First-principles data

Calculations on the Mo₂NbW(100) surface (space group Immm) (9.5 Å film) with r2SCAN yield an electronic DOS in a window of about ±0.2 eV centered on the Fermi energy of 0.893 states/eV per atom.
With vdW-DF-cx, we obtain for the F₆HgKLi(112̄0) surface (space group P312) (5.4 Å film) an ionization potential of 8.1 eV.